| Formula | Symmetry | Case | Functional | Result |
|---|---|---|---|---|
| XeF4 (xenon(IV) fluoride) | I4/m | under 8 GPa pressure | PBEsol+D3(BJ) | minimum optical phonon frequency ω_min at the Γ point (imaginary modes negative) 187.6 cm^-1 |
| Y2Ni4AlSi3 | P-4m2 | under biaxial strain of +1.6% in the (001) plane | BEEF-vdW | average volume per atom 15.5 A^3/atom |